{"formula": "Si-CH3-terminated amorphous SiO2 (4.1 groups per nm²)", "case": "bis(ethylbenzene)molybdenum adsorbed, supercell area 1.45 nm², p_gas = 10 Pa", "xc": "transition-state theory on rev-vdW-DF2//r2SCAN+rVV10", "remark": "not checked against measurements; one patch of a glass that a learned potential made; the slab may have a lower form", "log10 θ_mol,eq (fractional, non-reactive) at 250 °C": -8.8}
{"formula": "bare amorphous HfO2 surface", "case": "bis(ethylbenzene)molybdenum adsorbed, supercell area 1.19 nm², p_gas = 10 Pa", "xc": "transition-state theory on rev-vdW-DF2//r2SCAN+rVV10", "remark": "this method missed its lab check on desorption; crowded by its periodic images; one patch of a glass that a learned potential made", "log10 θ_mol,eq (fractional, non-reactive) at 250 °C": -3.3}
{"formula": "Cu (111), bare", "case": "H2O adsorbed on a full inhibitor layer of butyl(dimethylamino)dimethylsilane (bound by SiMe2(nBu)(NMe2) → SiC8H20N* + ½ H2; 1.3 per nm²), supercell area 1.48 nm², p_gas = 10 Pa", "xc": "transition-state theory on r2SCAN+rVV10", "remark": "this method missed its lab check on layers' densities and losses", "log10 θ_mol,eq (fractional, non-reactive) at 250 °C": -5.6}
{"formula": "W(110), with half a layer of O in threefold hollows (2×1)", "case": "HfCl4 adsorbed on a full inhibitor layer of aniline (bound by aniline → C6H6N* + ½ H2; 3.5 per nm²), 1.70 nm² cell, gas at 10 Pa", "xc": "transition-state theory on optB88-vdW//r2SCAN+rVV10", "remark": "not checked against measurements; with estimated vibrations", "log10 θ_mol,eq (fractional, non-reactive) at 250 °C": -8.7}
{"formula": "TiN(111) with a complete layer of O on the next layer's N sites and H on every third O, carrying the product of O-H* + WF6 → O-WF5* + HF", "case": "H2 adsorbed, supercell area 0.93 nm², p_gas = 10 Pa", "xc": "transition-state theory on rev-vdW-DF2//r2SCAN+rVV10", "remark": "not checked against measurements", "log10 θ_mol,eq (fractional, non-reactive) at 250 °C": -7.0}
{"formula": "Ru (0001), bare", "case": "RuO4 adsorbed on a full inhibitor layer of butyltrihydroxysilane (bound by Si(nBu)(OH)3 → SiC4H11O3* + ½ H2; 5.1 per nm²), supercell area 1.57 nm², p_gas = 10 Pa", "xc": "transition-state theory on optB88-vdW//r2SCAN+rVV10", "remark": "not checked against measurements; the adsorbed precursor is ionized, so this holds only at about one per cell; with estimated vibrations", "log10 θ_mol,eq (fractional, non-reactive) at 250 °C": -3.2}